[r²SCAN with HSE06 band edges] BeZnGe2As4 (I-4), Be vacancy, in the growth that favours it most: defect formation energy with EF halfway between the VBM and CBM = 1.00 eV
[PBE0] wurtzite ZnO (P63mc), vacancy of Zn next to interstitial H: trap level Et − Ev (+/0) = 0.60 eV, trap level Et − Ev (0/-) = 1.02 eV